Simulation summary

[GGA-PBEsol] otherwise H-covered Si(001)-2×1, band of the symmetric B-H stretch of BH2 bonded to two Si (one mode per cell) at the reacting site after the step B2H6(g) → BH3* + BH3(g) (at the two atoms of one dimer (bare Si and bare Si)), 2.4 nm² cell (remark: the product may have lower forms): vibrational frequency in the harmonic approximation = 2455 cm⁻¹
[GGA-PBEsol] amorphous SiO2 surface model (OH coverage = 4.1 nm⁻²), band of the umbrella of CH3 bonded to N (2 modes per cell) at the reacting site after the step O-H* + SiMe3(NMe2) → O-SiMe2(NMe2)* + CH4, 1.5 nm² cell (remark: such values missed their lab check in r2SCAN+rVV10; one small patch, and a learned potential made the glass; the product may have lower forms): intensity-weighted average harmonic wavenumber = 1379 cm⁻¹